Calculated properties

[HSE] Hf2ZnAl (space group Pmmm): atomic volume = 18.5 Å3/atom